compound	symmetry	functional	remark	energy relative to the composition-weighted average of LaAlO<sub>3</sub> and ScAlO<sub>3</sub> in their Pm-3m forms [meV per atom]
LaSc<sub>3</sub>Al<sub>4</sub>O<sub>12</sub>	Im-3m	DFT-r2SCAN	doubtful: the cell and its end members may not have kept one structure	11.98